First-principles data

crystal; symmetry; case; theory; remark; result
bare (010) surface of NiSi (space group Pnma, b < a and b < c); -; "surface Si atom (bonded to 3 Ni, and to F and N of the adsorbate; 0.3 Å above the adsorbate-free surface's top heavy atom) beside reacted NF3 (split into N (on Ni and Si) and 3 × F (on Si)), coverage 0.89 per nm²"; r2SCAN on r2SCAN+rVV10 geometries; "the thin slab distorts; the surface is metastable, as it has a lower form; other products may be lower"; "Q_Bader of Si (ground state) 1.77 e; Bader charge of Si with the core hole (hole charge included) 1.31 e"
bare Si(100), with buckled dimers (p(2×2)); -; "surface Si atom (bonded to 3 Si, and to O of the adsorbate; 0.5 Å below the adsorbate-free surface's top heavy atom) beside intact adsorbed EtOH, coverage 0.85 per nm²"; r2SCAN on r2SCAN+rVV10 geometries; -; "Q_Bader of Si (ground state) 0.18 e; Bader charge of Si with the core hole (hole charge included) -0.57 e"
hydroxylated α-cristobalite SiO₂(101) (single silanols, 4.9 OH/nm²); -; "Si atom (in C5H13O2Si; bonded to 2 O and C, and to O of the surface) of the adsorbed product of the step O-H* + Si(nPr)(OMe)3 → O-Si(nPr)(OMe)2* + MeOH, coverage 0.61 per nm²"; r2SCAN on r2SCAN+rVV10 geometries; the product may have lower forms; "Q_Bader of Si (ground state) 3.09 e; Bader charge of Si with the core hole (hole charge included) 2.91 e; Bader electrons gained by the adsorbate upon core-hole creation (overestimates the charge transfer) 0.21"
uncovered (111) face of CoSi₂ with a terminal silicon–cobalt–silicon trilayer; -; Si atom (bonded to 3 H and N) of intact adsorbed SiH3(NEt2), coverage 0.91 per nm²; r2SCAN on r2SCAN+rVV10 geometries; at best metastable, as a reacted form is lower; "Q_Bader of Si (ground state) 2.69 e; Bader charge of Si with the core hole (hole charge included) 1.85 e; Bader electrons gained by the adsorbate upon core-hole creation (overestimates the charge transfer) 0.45"
(0001) face of beta-Si₃N₄ bearing 6.0 NH₂ and 6.0 NH species per square nanometre; -; Si atom (bonded to 2 Cl, and to N of the surface) of intact adsorbed SiCl2, coverage 0.67 per nm²; r2SCAN on r2SCAN+rVV10 geometries; at best metastable, as a reacted form is lower; "Q_Bader of Si (ground state) 1.52 e; Bader charge of Si with the core hole (hole charge included) 1.42 e; Bader electrons gained by the adsorbate upon core-hole creation (overestimates the charge transfer) 0.37"
tetragonal HfSiO₄; I4₁/amd; yttrium replacing hafnium, charge -1, atom: Si with 4 O at 1.61 to 1.63 Å, 3.0 Å from the defect; r2SCAN; -; "QTAIM atomic charge of Si in the ground state 3.19 e; defect-induced change in the Bader charge on silicon 0.00 e"
bare α-Al2O3(0001); -; "Si atom (in C2H6FSi; bonded to F and 2 C, and to O of the surface) of reacted SiMe3F (split into C2H6FSi (on Al and O) and CH3 (on Al)), coverage 0.73 per nm²"; r2SCAN on r2SCAN+rVV10 geometries; other products may be lower; "Q_Bader of Si (ground state) 2.96 e; Bader charge of Si with the core hole (hole charge included) 2.37 e; Bader electrons gained by the adsorbate upon core-hole creation (overestimates the charge transfer) 0.28"
bare C54-TiSi2(001); -; "surface Si atom (bonded to Si and 4 Ti, and to C of the adsorbate; level with the adsorbate-free surface's top heavy atom) beside reacted hexafluorobutadiene (split into C4F3 (on Si and Ti) and 3 × F (on Ti)), coverage 0.64 per nm²"; r2SCAN on r2SCAN+rVV10 geometries; "the thin slab distorts; the surface is metastable, as it has a lower form; other products may be lower"; "Q_Bader of Si (ground state) 0.21 e; Bader charge of Si with the core hole (hole charge included) -0.36 e"